(NO)(BF4) (Pnma): theory against experiment

### Density
| source | value | notes |
|---|---|---|
| experiment | 2.185 g/cm³ | orthorhombic |
| r2SCAN+rVV10 | 2.44 g/cm³ | calculated |
| HSE06+D3 | 2.19 g/cm³ | calculated |